Computed values

asymmetric 45.0° grain boundary (4 -4 1)/(-1 -14 10) (Σ99) in fcc Ir by PBEsol + SOC + Landauer transport (remark: the same calculation in r2SCAN missed its lab check) => specific resistance 0.701 fΩ m², mean electron reflection probability (incident from the (4 -4 1) grain) 57.2 %, mean electron reflection probability (incident from the (-1 -14 10) grain) 57.7 %, Landauer conductance per area 0.8199 ×10¹⁵ S/m²
NaTl-type LiZn (Fd-3m, #227) by PBEsol + Boltzmann transport (remark: the same calculation in r2SCAN missed its lab check) => electron mean free path at 295 K, as ρλ over the phonon-limited resistivity 11.8 nm, current-weighted electron mean free path at 295 K 12.3 nm
alpha-SnO (P4/nmm, #129), Si(i) center by DFT-HSE06 (remark: an unsure finite-size correction; a lower state may be missing; a less sure level; this method missed its lab check) => transition level above valence band (+1/0) 0.32 eV, transition level below conduction band (+1/0) 0.03 eV
low-density a-InGaZnO4 model with ρ = 5.53 g·cm⁻³, O atom (bonded to 1 In, 1 Ga and 1 Zn; 3.11 Å from the defect) at an O vacancy holding two H (charge 0; as two H on metals; the missing O was bonded to 1 In and 2 Ga; nearest metals Ga at 1.6 Å, In at 2.2 Å, Ga at 2.5 Å, Zn at 2.9 Å and Ga at 3.6 Å) by HSE06 on r²SCAN geometries (remark: such values missed their lab check; a learned potential made the glass) => quadrupole coupling C_Q of ¹⁷O -4.40 MHz
lone Au atom on otherwise adsorbate-free θ-TaN(0001) with Ta as the outermost layer by rev-vdW-DF2 => distance to the nearest Ta atom (at the easiest hop's saddle) 2.65 Å, height above the clean surface's outermost atom (at the easiest hop's saddle) 2.17 Å, Bader charge (at the easiest hop's saddle) -0.64 e, magnitude of its Hirshfeld spin moment (at the easiest hop's saddle) 0.00 μB
solid Mo2Cl10, molecular crystal, space group C2/m, 3 formula units per primitive cell by rev-vdW-DF2 (remark: the crystal's electronic state is unsure) => density 3.036 g/cm³, lattice constant along the unique axis 17.556 Å
clean Ge(100) surface in the p(2×2) buckled-dimer reconstruction, etch step (*Ge)2(*GeCl)GeCl → the surface without it + GeCl2(g) (GeCl2 leaving, with its neighbour's Cl; once the site has reacted with 1 Cl2), 1.28 nm^2 surface supercell by RPBE//r²SCAN+rVV10 (remark: r2SCAN+rVV10 missed its lab check on barriers; a higher saddle may lie on the way; for the first to leave a perfect terrace; it's only for a move to another site; other bonds change too; the saddle covers only part of the step; the saddle may be that of another motion) => activation barrier 1.75 eV, reverse barrier (from an intermediate) 0.58 eV, overall barrier (largest rise from any state to a later one, desorption included) 2.37 eV
polar orthorhombic (Pca21) HfO2 with Nd on 6.25% of the cation sites and compensating vacancies on 1.56% of the O sites, (111) film at -2% biaxial strain, one quasi-random Hf30Nd2O63 cell, single domain, axis 1 the long one and 3 along the polarization as counted from fluorite by DFT (LDA) (remark: not checked against measurements) => piezoelectric constant d33,f of a clamped film (along its normal) -3.49 pm/V
amorphous Ta2O5 with 4.7 OH per nm², reaction Ru(tmm)(CO)3 → Ru(tmm)(CO)2* + CO (Ru(tmm)(CO)3 = tricarbonyl(trimethylenemethane)ruthenium) at a full inhibitor layer of acetylacetone (enol) (bound by Hacac + OH* → C5H7O2* + H2O; 3.1 per nm²), less one molecule per cell,, 1.27 nm² cell, gas at 10 Pa by transition-state theory on r²SCAN+rVV10 (remark: not checked against measurements; an unconfirmed saddle; one patch of a glass that a learned potential made; the slab has a lower form; with estimated vibrations) => log10 of the net rate per site in s⁻¹, ignoring competing reactions (150 °C) -9.7, log10 of the net rate per site in s⁻¹, ignoring competing reactions (250 °C) -7.8, log10 of the net rate per site in s⁻¹, ignoring competing reactions (350 °C) -6.4
bimolecular gas-phase abstraction step H + HfF4 → HfF3 + HF by ωB97M-V//ωB97X-D3(BJ) (remark: this method missed its lab check on transition metals' reaction enthalpies; strong spin-orbit coupling is left out) => reaction enthalpy at 298 K 98.4 kJ/mol, Gibbs energy of reaction at 100 °C and 1 bar 79.8 kJ/mol, Gibbs energy of reaction at 200 °C and 1 bar 75.5 kJ/mol, Gibbs energy of reaction at 300 °C and 1 bar 71.6 kJ/mol, Gibbs energy of reaction at 400 °C and 1 bar 68.0 kJ/mol
Ru (P63/mmc), Os on Ru's site at the top of the slip by 1/3[-12-10] on (10-10) by PBEsol on r²SCAN geometries (remark: not checked against measurements) => segregation energy (on the site nearest the fault plane, negative if bound) 0.058 eV, segregation energy (on the lowest site near the fault, negative if bound) -0.006 eV
C (Fd-3m, #227), O(C) center, [defect] = 1×10²⁰ cm⁻³, q = -2, ignoring scattering from mobile carriers by r²SCAN + T-matrix and Boltzmann transport (remark: this method missed its lab check on dopants that give free carriers) => mean phonon-defect scattering rate from the force-constant change alone (4 THz) 0.48 ns⁻¹, mean phonon-defect scattering rate from the force-constant change alone (6 THz) 3.0 ns⁻¹, mean phonon-defect scattering rate from the force-constant change alone (8 THz) 16 ns⁻¹, mean phonon-defect scattering rate from the force-constant change alone (12 THz) 140 ns⁻¹, mean phonon-defect scattering rate from the force-constant change alone (16 THz) 160 ns⁻¹, mean phonon-defect scattering rate from the force-constant change alone (24 THz) 110 ns⁻¹
hydrogen interstitial defect in a-In-Zn-O, In/Zn = 1/3, model 6 (153 atoms/cell), Fermi level at EC, reservoir ½H2 by DFT-r2SCAN (remark: a learned potential made the glass; not checked against measurements) => formation energy at the most stable site (charge +1) -1.74 eV, formation energy at the most stable site (charge -1, counting only the hydride at -1) 1.12 eV
the gas-phase ligand exchange TaCl5 + SiH2I2 → TaCl4I + SiH2ClI by ωB97M-V//ωB97X-D3(BJ) => Eckart tunneling factor at the highest transition state (100 °C) 1, Eckart tunneling factor at the highest transition state (200 °C) 1, Eckart tunneling factor at the highest transition state (300 °C) 1, Eckart tunneling factor at the highest transition state (400 °C) 1
β-Si3N4, Fe(Si) center, charge -2, spin 2, about Cs symmetry, nucleus: N with 2 Si at 1.64 to 1.65 Å and 1 Fe at 1.95 Å, 1.95 Å from the atom with the most spin, mean of 2 alike by DFT-HSE06 => net p spin on the atom (in its PAW sphere) 0.025 electrons
the aqueous cleavage of the In-O bond of In(OH)2(H2O)-OZn(OH)(H2O)2 (a cluster model of an oxide of In, Ga, Zn or Sn, such as IGZO or ITO) by water, 3 further explicit waters, in pure water, hydrolysis by LC-ωPBE-D3(BJ)/SMD//B3LYP-D4 (remark: this method missed its lab check; the change with temperature is unreliable; the metal has fewer neighbors than in many solids, so may react far more easily than its film; the metal may hold too few waters; ωB97M-V's barriers on metals are below measured ones; forms with a further bridge, which can be much lower, were left out) => log10 of the Eyring rate per bond in s⁻¹ (80 °C, in pure water) 6.8, log10 of the Eyring rate per bond in s⁻¹ (160 °C, in pure water) 6.2
gas-phase reaction AsMe2(OMe) → AsMe2 + OMe by a collision-limit estimate on ωB97M(2)//PBE0-D3(BJ) (remark: not checked against measurements) => log10 of an upper bound on the high-pressure rate constant in s⁻¹ (200 °C) -15.4, log10 of an upper bound on the high-pressure rate constant in s⁻¹ (300 °C) -9.5, log10 of an upper bound on the high-pressure rate constant in s⁻¹ (400 °C) -5.3
In-Ga-Zn oxide (amorphous, 3:1:2 metal atomic ratio), O atom (bonded to 3 In and 1 Zn at 2.01 to 2.23 Å), pristine structure from quench run 4 by LAK on r²SCAN geometries (remark: such values missed their lab check; a learned potential made the glass) => quadrupole coupling C_Q of ¹⁷O -1.69 MHz
Er-substituted wurtzite AlN (16.7% cation-site substitution), fully relaxed Al40Er8N48 supercell, one special quasi-random structure by DFT-r2SCAN => longitudinal sound speed along c at open circuit 8.31 km/s
the Rh2Si-terminated MnP-type RhSi(101) / 7.7 Cl atoms per nm² / Rh2Si-terminated MnP-type RhSi(101) junction, listed from the bottom up, close-packed rows parallel, the two leads twinned by DFT-r2SCAN (remark: an idealized interface) => mean Bader charge of the interlayer's Cl atoms -0.61 e, shortest Cl-Si distance 2.18 Å, shortest Cl-Rh distance 2.43 Å
5-atom Ag cluster on α-SiO2(101) (cristobalite) with a surface F density of 4.9 nm⁻², minimum-energy piled-up or vertical arrangement by r²SCAN+rVV10 => shortest Ag-Ag distance within the cluster 2.63 Å, shortest distance to a surface F atom 2.72 Å, net Bader charge on the cluster 0.14 e, net Hirshfeld spin moment on the cluster 1.0 μB, adhesion energy against the free cluster frozen in this shape (positive if bound) 0.68 eV
isolated Nb atom on substrate-free single-layer h-BN with a 21.8° misorientation tilt boundary of pentagons and heptagons having homonuclear B-B bonds by r²SCAN+rVV10 (remark: this method missed its lab check) => binding energy (at its deepest site, against the free atom, positive if bound) 1.46 eV, energy relative to the free atom (at the transition state for passing through) 1.32 eV, energy relative to bulk Nb (at its deepest site) 5.30 eV, energy relative to bulk Nb (at the transition state for passing through) 8.08 eV, energy relative to an adatom on the pristine sheet (at its deepest site) -0.53 eV, energy relative to an adatom on the pristine sheet (at the transition state for passing through) 2.25 eV
elementary step SiBrCl* + * → SiCl* + Br* on tetragonal MoSi2(112) with Si termination by rev-vdW-DF2 => Si-Br distance in the transition state (breaking bond) 2.46 Å, magnitude of the transition state's imaginary frequency (rigid slab) 27 cm-1, net Bader charge on the adsorbate in the transition state -0.34 e, zero-point correction to the forward barrier -0.01 eV
non-crystalline In-Zn oxide of metal composition In:Zn = 2:1, O atom (bonded to 3 In and 1 Zn; 3.75 Å from the defect) at interstitial H (charge -1; as H on metal; nearest metals In at 1.8 Å, In at 1.9 Å, Zn at 2.9 Å, In at 3.0 Å and Zn at 3.4 Å) by LAK on r²SCAN geometries (remark: such values missed their lab check; a learned potential made the glass; usually not the lowest form at this charge) => quadrupole coupling C_Q of ¹⁷O 3.06 MHz